CaPdSi2 (#71) by r2SCAN -> field gradient Vzz (Pd) -7.49 ×10²¹ V/m², field gradient's asymmetry (Pd) 0.66, quadrupole coupling size (Pd) 119 MHz, highest NQR line (Pd) 33.4 MHz
Au8Al (#139) by r2SCAN -> field gradient Vzz (Al) 0.07 ×10²¹ V/m², field gradient's asymmetry (Al) 0.00, quadrupole coupling size (Al) 0.254 MHz, highest NQR line (Al) 0.076 MHz
RaThAs2 (#166) by r2SCAN+rVV10 -> field gradient Vzz (As) 1.38 ×10²¹ V/m², field gradient's asymmetry (As) 0.00, quadrupole coupling size (As) 10.4 MHz, highest NQR line (As) 5.19 MHz
YAgSeS (R-3m) by r2SCAN -> field gradient Vzz (S) -0.49 ×10²¹ V/m², field gradient's asymmetry (S) 0.00, quadrupole coupling size (S) 0.831 MHz, highest NQR line (S) 0.415 MHz
SrAu3 (#47) by r2SCAN -> field gradient Vzz (Sr) 1.93 ×10²¹ V/m², field gradient's asymmetry (Sr) 0.07, quadrupole coupling size (Sr) 14.2 MHz, highest NQR line (Sr) 2.37 MHz
La2Mg3SiP6 (Pnma) by r2SCAN -> field gradient Vzz (La) -4.96 ×10²¹ V/m², field gradient's asymmetry (La) 0.89, quadrupole coupling size (La) 24.7 MHz, highest NQR line (La) 4.84 MHz, field gradient Vzz (Si) 0.99 ×10²¹ V/m², field gradient's asymmetry (Si) 0.42
Sr3Cu2Fe2O5Se2 (#139) by r2SCAN -> field gradient Vzz (Se) 6.77 ×10²¹ V/m², field gradient's asymmetry (Se) 0.00
CoAuTe4 (#10) by r2SCAN+rVV10 -> field gradient Vzz (Co) 2.13 ×10²¹ V/m², field gradient's asymmetry (Co) 0.68, quadrupole coupling size (Co) 21.6 MHz, highest NQR line (Co) 4.41 MHz
LiVH4P4O14 (#2) by r2SCAN+U+rVV10 -> field gradient Vzz (Li) -0.24 ×10²¹ V/m², field gradient's asymmetry (Li) 0.92, quadrupole coupling size (Li) 0.228 MHz, highest NQR line (Li) 0.129 MHz, field gradient Vzz (V) -6.01 ×10²¹ V/m², field gradient's asymmetry (V) 0.39
magnesiotaaffeite-2N'2S (Mg3BeAl8O16) by r2SCAN -> field gradient Vzz (Be) -0.32 ×10²¹ V/m², field gradient's asymmetry (Be) 0.00, quadrupole coupling size (Be) 0.405 MHz, highest NQR line (Be) 0.202 MHz
CsRb2AgS2 (#58) by r2SCAN+rVV10 -> field gradient Vzz (Cs) 5.64 ×10²¹ V/m², field gradient's asymmetry (Cs) 0.28, quadrupole coupling size (Cs) 0.468 MHz, highest NQR line (Cs) 0.099 MHz, field gradient Vzz (Rb) -2.65 ×10²¹ V/m², field gradient's asymmetry (Rb) 0.39
V10Ge6B (#162) by r2SCAN -> field gradient Vzz (Ge) -8.92 ×10²¹ V/m², field gradient's asymmetry (Ge) 0.95, quadrupole coupling size (Ge) 42.3 MHz, highest NQR line (Ge) 6.50 MHz, field gradient Vzz (B) -0.35 ×10²¹ V/m², field gradient's asymmetry (B) 0.00
Ba2PtAg (Amm2) by r2SCAN -> field gradient Vzz (Ag) 8.05 ×10²¹ V/m², field gradient's asymmetry (Ag) 0.50
AcMoO4Br (#12) by r2SCAN -> field gradient Vzz (Br) 6.16 ×10²¹ V/m², field gradient's asymmetry (Br) 0.03, quadrupole coupling size (Br) 46.0 MHz, highest NQR line (Br) 23.0 MHz
Nb5VW4 (#123) by r2SCAN -> field gradient Vzz (V) 0.27 ×10²¹ V/m², field gradient's asymmetry (V) 0.00, quadrupole coupling size (V) 0.343 MHz, highest NQR line (V) 0.073 MHz
CaAg4Zn2 (#139) by r2SCAN -> field gradient Vzz (Ca) -0.32 ×10²¹ V/m², field gradient's asymmetry (Ca) 0.00, quadrupole coupling size (Ca) 0.311 MHz, highest NQR line (Ca) 0.067 MHz, field gradient Vzz (Ag) 6.86 ×10²¹ V/m², field gradient's asymmetry (Ag) 0.46
MgCr4S8 (F-43m) by r2SCAN -> field gradient Vzz (Mg) 0.00 ×10²¹ V/m², field gradient Vzz (Cr) 0.38 ×10²¹ V/m², field gradient's asymmetry (Cr) 0.00, quadrupole coupling size (Cr) 1.39 MHz, highest NQR line (Cr) 0.693 MHz
Ca3BrCl5 (#65) by r2SCAN+rVV10 -> field gradient Vzz (Br) -9.79 ×10²¹ V/m², field gradient's asymmetry (Br) 0.73, quadrupole coupling size (Br) 73.1 MHz, highest NQR line (Br) 39.7 MHz
ZrCo4Zn (#216) by r2SCAN -> field gradient Vzz (Zr) 0.00 ×10²¹ V/m², field gradient Vzz (Co) -3.98 ×10²¹ V/m², field gradient's asymmetry (Co) 0.00, quadrupole coupling size (Co) 40.4 MHz, highest NQR line (Co) 8.65 MHz, field gradient Vzz (Zn) 0.00 ×10²¹ V/m²
beta-FeSO4 by r2SCAN+U -> field gradient Vzz (Fe) 15.5 ×10²¹ V/m², field gradient's asymmetry (Fe) 0.35, field gradient Vzz (S) -0.81 ×10²¹ V/m², field gradient's asymmetry (S) 0.11, quadrupole coupling size (S) 1.36 MHz, highest NQR line (S) 0.684 MHz
MnRhPtIn (#119) by r2SCAN -> field gradient Vzz (In) -1.94 ×10²¹ V/m², field gradient's asymmetry (In) 0.00, quadrupole coupling size (In) 36.3 MHz, highest NQR line (In) 6.05 MHz
TlCeVCl6 (#163) by r2SCAN+U+rVV10 -> field gradient Vzz (Tl) -2.17 ×10²¹ V/m², field gradient's asymmetry (Tl) 0.00, field gradient Vzz (V) -0.27 ×10²¹ V/m², field gradient's asymmetry (V) 0.00, quadrupole coupling size (V) 0.344 MHz, highest NQR line (V) 0.074 MHz
ScAgIn2 (#123) by r2SCAN -> field gradient Vzz (In) 11.1 ×10²¹ V/m², field gradient's asymmetry (In) 0.01, quadrupole coupling size (In) 208 MHz, highest NQR line (In) 34.7 MHz
ordered Ba0.5Sr0.5AgSF (#99) by r2SCAN -> field gradient Vzz (Sr) 3.25 ×10²¹ V/m², field gradient's asymmetry (Sr) 0.00, quadrupole coupling size (Sr) 23.9 MHz, highest NQR line (Sr) 3.99 MHz, field gradient Vzz (F) -1.22 ×10²¹ V/m², field gradient's asymmetry (F) 0.09
Y2Pd3Ag2 (#12) by r2SCAN -> field gradient Vzz (Y) -4.46 ×10²¹ V/m², field gradient's asymmetry (Y) 0.86, field gradient Vzz (Ag) -5.22 ×10²¹ V/m², field gradient's asymmetry (Ag) 0.55
Sc2Pd5Ag (Pbam) by r2SCAN -> field gradient Vzz (Sc) -0.34 ×10²¹ V/m², field gradient's asymmetry (Sc) 0.29, quadrupole coupling size (Sc) 1.82 MHz, highest NQR line (Sc) 0.386 MHz, field gradient Vzz (Ag) -6.76 ×10²¹ V/m², field gradient's asymmetry (Ag) 0.17
Bi6TeO12 (#148) by r2SCAN -> field gradient Vzz (Bi) -29.5 ×10²¹ V/m², field gradient's asymmetry (Bi) 0.85, quadrupole coupling size (Bi) 301 MHz, highest NQR line (Bi) 47.1 MHz, field gradient Vzz (Te) -0.054 ×10²¹ V/m², field gradient's asymmetry (Te) 0.00
Fe4Co5 (#139) by r2SCAN -> field gradient Vzz (Fe) 0.60 ×10²¹ V/m², field gradient's asymmetry (Fe) 0.32
Zn6Al (#125) by r2SCAN -> field gradient Vzz (Al) 1.10 ×10²¹ V/m², field gradient's asymmetry (Al) 0.00, quadrupole coupling size (Al) 3.89 MHz, highest NQR line (Al) 1.17 MHz
CaFeGaO4 (#63) by r2SCAN+U -> field gradient Vzz (Ca) 2.10 ×10²¹ V/m², field gradient's asymmetry (Ca) 0.82, quadrupole coupling size (Ca) 2.07 MHz, highest NQR line (Ca) 0.411 MHz, field gradient Vzz (Fe) -6.08 ×10²¹ V/m², field gradient's asymmetry (Fe) 0.96
Sr4P (Pm-3m) by r2SCAN+rVV10 -> field gradient Vzz (P) 0.00 ×10²¹ V/m²
LaRhTe (#194) by r2SCAN -> field gradient Vzz (La) -0.70 ×10²¹ V/m², field gradient's asymmetry (La) 0.00, quadrupole coupling size (La) 3.48 MHz, highest NQR line (La) 0.745 MHz, field gradient Vzz (Rh) 11.8 ×10²¹ V/m², field gradient's asymmetry (Rh) 0.00